DFT results

wurtzite BeO in P63mc by PBEsol on HSE06 bands + spin-orbit coupling → direction-averaged μ_e at 300 K 454.1 cm²/(V s), μ_n (⊥ c, T = 300 K) 447.1 cm²/(V s), c-axis component of the electron mobility tensor at 300 K 468.2 cm²/(V s)